Calculated properties

amorphous Ga2O3, O atom (bonded to 3 Ga; 2.65 Å from the defect) at an O vacancy holding one H (charge -1; as H on metal; the missing O was bonded to 3 Ga; nearest metals Ga at 1.3 Å, Ga at 1.8 Å, Ga at 2.5 Å, Ga at 3.0 Å and Ga at 3.1 Å) by HSE06 on r2SCAN geometries (remark: such values missed their lab check; a learned potential made the glass; metals trap two of the electrons, and in HSE06 such forms are almost never as stable as charge +1) → ¹⁷O C_Q 5.13 MHz
amorphous InGaZnO4 of low density (5.53 g/cm³), O atom (bonded to 1 In, 1 Ga and 1 Zn; 3.24 Å from the defect) at an O vacancy (charge +2; the missing O was bonded to 2 In and 1 Ga; nearest metals In at 2.5 Å, Ga at 3.0 Å, In at 3.0 Å, Zn at 3.1 Å and In at 3.3 Å) by HSE06 on r2SCAN geometries (remark: such values missed their lab check; a learned potential made the glass) → ¹⁷O C_Q 4.64 MHz
amorphous In-Ga-Zn oxide (In:Ga:Zn = 1:1:2), O atom (bonded to 1 Ga and 2 Zn; 2.85 Å from the defect) at an O vacancy holding two H (charge +2; as one H on metal and a hydroxyl; the missing O was bonded to 1 In and 3 Zn; nearest metals Zn at 2.0 Å, Zn at 2.0 Å, In at 2.1 Å, Zn at 2.4 Å and Zn at 3.6 Å) by LAK on r2SCAN geometries (remark: such values missed their lab check; a learned potential made the glass) → ¹⁷O C_Q 5.02 MHz
non-crystalline In–Ga–Zn oxide with [In]:[Ga]:[Zn] = 5:1:3, O atom (bonded to 3 In and 1 Ga at 1.85 to 2.40 Å), melt-quench model no. 1, without defects by r2SCAN with semicore states (remark: such values missed their lab check; a learned potential made the glass) → ¹⁷O C_Q 2.56 MHz
In-Zn-O in the amorphous phase (In:Zn at. ratio 1:1), O atom (bonded to 2 In and 2 Zn at 1.94 to 2.14 Å), melt-quench model no. 1, without defects by HSE06 on r2SCAN geometries (remark: such values missed their lab check; a learned potential made the glass) → ¹⁷O C_Q 2.95 MHz
In-Ga-O in the amorphous phase (In:Ga at. ratio 2:1), O atom (bonded to 2 In and 1 Ga; 3.61 Å from the defect) at an O vacancy holding one H (charge +1; as H on metal; the missing O was bonded to 1 In and 2 Ga; nearest metals Ga at 2.1 Å, Ga at 2.5 Å, In at 3.1 Å, Ga at 3.2 Å and Ga at 3.6 Å) by LAK on r2SCAN geometries (remark: such values missed their lab check; a learned potential made the glass) → ¹⁷O C_Q 5.55 MHz
non-crystalline In–Ga–Zn oxide with [In]:[Ga]:[Zn] = 2:2:1, O atom (bonded to 2 In and 2 Ga; to 1 In and 2 Ga without the defect; 3.95 Å from the defect) at interstitial H (charge +1; as a hydroxyl; nearest metals Ga at 2.3 Å, Zn at 2.5 Å, Zn at 2.9 Å, In at 3.0 Å and In at 3.1 Å) by LAK on r2SCAN geometries (remark: such values missed their lab check; a learned potential made the glass) → ¹⁷O C_Q -2.18 MHz
amorphous In-Ga-Zn oxide (In:Ga:Zn = 2:1:2), O atom (bonded to 2 In and 1 Ga at 1.86 to 2.05 Å), defect-free, quenched sample 1 by r²SCAN (remark: such values missed their lab check; a learned potential made the glass) → ¹⁷O C_Q 5.33 MHz, quadrupolar asymmetry 0.43